Simulation summary

Compound	Case	Functional	Remark	Result
non-crystalline ZrSiO4	reaction Si-O + H2 → Si-H + H-O of one molecule with one Si-O bond, at one 1.65 Å bond picked as typical, with the attacked Si bonded to 4 O, and the leaving O to 1 Si and 2 Zr at angles of 98° and 139° to the bond, at the transition state	r²SCAN+rVV10	a learned potential made the glass; the attacked bond doesn't fully break	Bader charge of the attacked Si 3.18 e; Bader charge of the leaving O -1.38 e; Bader charge of the molecule's attacking H -0.53 e; Bader charge of the transferred H 0.44 e
hydrogenated amorphous silicon carbide (a-SiC:H, 42 at.% H, Si40C44H60 cell)	reaction Si-H + HBr → Si-Br + H2 of one molecule with one Si-H bond, at one 1.5 Å bond picked for a low transition state, with the attacked Si bonded to 1 H and 3 C, and the leaving H to 1 Si, with the molecule beside it, before it reacts	r²SCAN+rVV10	the glass is a bond-switching model	Bader charge of the attacked Si 2.65 e; Bader charge of the leaving H -0.64 e; Bader charge of the molecule's Br -0.25 e; Bader charge of the transferred H 0.19 e
non-crystalline Si4O5N2	reaction Si-O + H2 → Si-H + H-O of one molecule with one Si-O bond, at one 1.62 Å bond picked as typical, with the attacked Si bonded to 3 O and 1 N, and the leaving O to 2 Si at an angle of 124° to the bond, in the product	r²SCAN+rVV10	a learned potential made the glass; the attacked bond doesn't fully break	Bader charge of the attacked Si 3.12 e; Bader charge of the leaving O -1.48 e; Bader charge of the molecule's attacking H -0.67 e; Bader charge of the transferred H 0.66 e
non-crystalline Zn2SiO4	reaction Si-O + H2 → Si-H + H-O of one molecule with one Si-O bond, at one 1.6 Å bond picked for a low transition state, with the attacked Si bonded to 4 O, and the leaving O to 1 Si and 1 Zn at an angle of 109° to the bond, at the transition state	r²SCAN+rVV10	a learned potential made the glass; reducing the cations instead may be far more favourable; the highest of 2 saddles; a higher saddle may lie on the way	Bader charge of the attacked Si 3.12 e; Bader charge of the leaving O -1.44 e; Bader charge of the molecule's attacking H -0.57 e; Bader charge of the transferred H 0.66 e